## WMoGeSi3 (Amm2)
r2SCAN results
a: 4.576 Å
b-axis lattice constant: 4.582 Å
cell parameter along the c axis: 7.908 Å
ρ: 8.747 g cm⁻³
mean NN distance: 2.601 Å

## V5P4Br4 (Cm)
MACE-MPA-0 (machine-learned potential) results
lowest Γ-point phonon frequency excluding acoustic modes (imaginary reported as negative): 70.82 1/cm

## Cs3ScCl6 (Fm-3m), on the lattice of Rb3ScCl6
PBEsol results
remark: doubtful
hole effective mass (harmonic mean over directions): 3.187 m₀

## MnPtAgSn intermetallic (F-43m), lattice parameters set to MnPtAgGe values
r2SCAN+rVV10 results
density of states within about 0.2 eV of the Fermi energy: 0.282 states/eV per atom
mean carrier speed at the Fermi energy: 7.802 10⁵ m/s
spin polarization ratio near the Fermi energy: -3.50 %
maximum local spin moment: 3.953 μB

## CdCs2Se2O6 (R-3m)
HSE06@PBE results
calculated VBM–CBM gap: 5.6 eV

## PbZnS2 (lead zinc sulfide) (P3m1)
LDA results
average volume per atom: 22 Å³ per atom

## Ba2BiTaO6 (barium bismuth tantalum oxide) (R-3), ε_biax = +2% in the (0001) plane, all other strains zero
PBEsol results
remark: doubtful
hole effective mass (harmonic mean over directions): 0.444 m₀

## TaSi3C2Ge2 (Pm), [100] axis strained uniaxially by +0.8%
PBEsol results
density of states within about 0.2 eV of the Fermi energy: 0.183 states/eV per atom

## Ba2ZrTiO6 (barium zirconium titanium oxide) (P4/mmm), (001)-plane biaxial strain: +2%
rigid-ion Morse (force field) results
average volume per atom: 14 Å³ per atom

## CrCoB2 (chromium cobalt boride) (Pmn21)
SevenNet-l3i5 (machine-learned potential) results
average volume per atom: 8 Å³ per atom

## hexagonal Co2Ge (P63/mmc)
r2SCAN results
remark: doubtful: a missing or small moment may come from starting with too little spin, or none
formation energy: 0.1 eV atom⁻¹

## Ga2In2SbAs3 (Pm)
SCAN results
remark: doubtful: it includes the strain energy of another functional's geometry
formation energy: -0.3 eV atom⁻¹

## Al2InN3 (aluminum indium nitride) (P-3m1)
LDA results
formation energy: -1.0 eV atom⁻¹

## In4Al2N3As3 (Pmm2), -1% biaxial strain in the (001) plane
PBEsol results
remark: doubtful
elastic strain energy: 1.137 meV/atom

## NbMoS4 (niobium molybdenum sulfide), two-dimensional crystal, -2% equibiaxial in-plane strain
GFN1-xTB (tight binding) results
density of states within about 0.2 eV of the Fermi energy: 0.746 states/eV per atom
elastic strain energy: 7.061 meV/atom
mean in-plane 2D stress (positive = tensile): -2.032 N/m

## Ni6Ge2P (P-62m), (0001)-plane biaxial strain: -1%
SevenNet-l3i5 (machine-learned potential) results
elastic strain energy: 0.629 meV/atom
direction-averaged in-plane stress σip (positive for tension): -0.908 GPa

## ZnSe (zinc selenide) (P4/nmm), (001)-plane biaxial strain: +1.5%
HSE06+D3(BJ) results
calculated VBM–CBM gap: 2.4 eV
measured: ZnSe (F-43m): band gap = 2.7 eV (p-type)

## B1 PbS
PBE results
longitudinal sound speed in the polycrystalline material: 3.568 km/s
polycrystalline transverse sound velocity: 2.032 km/s
Debye temperature derived from elastic moduli: 224.2 K
measured: longitudinal speed of sound = 3460 m/s (NaCl type), transverse speed of sound = 1900 m/s, or 1.9 km/s (300 K, ultrasonic pulse-echo), Debye temperature = 227 K (200 K, calorimetric)

## InGa3Se4 (indium gallium selenide) (P3m1)
GW (G0W0 from PBEsol) results
calculated VBM–CBM gap: 1.2 eV

## HfZrN2 (P4/mmm)
r2SCAN results
average volume per atom: 12 Å³ per atom

## NiSnBi2O8 (nickel tin bismuth oxide) (C2/m)
PBE results
density of states within about 0.4 eV of the Fermi energy: 0.418 states/eV per atom

## Rb3K3NiO4 (rubidium potassium nickel oxide) (P63mc)
PBE+U results
magnetic moment: 0.2 μB per atom

## GaAl3As4 (P-4m2)
GFN1-xTB (tight binding) results
lowest Γ-point phonon frequency excluding acoustic modes (imaginary reported as negative): 54.09 1/cm

## VPt2Si3 (vanadium platinum silicide) (Pmc21)
PET-OMat-S (machine-learned potential) results
lowest Γ-point phonon frequency excluding acoustic modes (imaginary reported as negative): 54.71 1/cm